Computed values

| formula | case | method | remark | minimum P(molecule)–N(surface) distance [Å] | total Bader charge of the adsorbed molecule [e] |
|---|---|---|---|---|---|
| amorphous Si$_{3}$N$_{4}$ with 4.3 NH$_{2}$ and 4.3 NH per 100 Å² of surface | PH3 adsorbed, 1.16 nm² surface unit cell | r2SCAN+rVV10 | one patch of a glass that a learned potential made; the slab has a lower form | 3.06 | -0.01 |